Q: What does PW91 give for In<sub>2</sub>GaAs<sub>3</sub>(100) [Imm2] (film thickness 8.4 Å)?
A: The electron affinity is 4.0 eV.

Task: estimate the HSE06@PBE result for a slab model of the (100) surface of Mg<sub>2</sub>Ge<sub>3</sub>O<sub>8</sub> (thickness t ≈ 10 Å (ordered-cell indices), Zn substitution at the outermost Mg sites).
Answer: electron affinity 3.3 eV

Q: What does vdW-DF-C09 give for rutile HfO<sub>2</sub>(001) (film thickness 4.9 Å)?
A: The electron affinity is 2.0 eV.
Experiment gives HfO2 (phase not stated) an electron affinity of 2.5 eV.

Task: estimate the HSE06 result for the (110) surface of GeSiO4 [C2221] (5.1 Å film).
Answer: electron affinity 3.8 eV

Q: What does LDA give for a two-dimensional (2D) nanosheet of ordered GaSe<sub>0.5</sub>S<sub>0.5</sub> [P3m1] (2-layer slab) (remark: doubtful)?
A: The electron affinity is 4.8 eV.

Task: estimate the r2SCAN result for a two-dimensional (2D) nanosheet of HfSnS<sub>4</sub> [C2/m] (2-layer slab) (remark: doubtful: the k-points may have missed a band edge, or a crossing of bands).
Answer: electron affinity 6.3 eV

Q: What does PBEsol give for Na<sub>4</sub>SnS<sub>4</sub>(001) [P-42<sub>1</sub>c] (film thickness 3.5 Å)?
A: The electron affinity is 3.4 eV.

Task: estimate the r2SCAN result for ilmenite-type MgTiO<sub>3</sub>(11-20) (film thickness 10.2 Å).
Answer: electron affinity 3.9 eV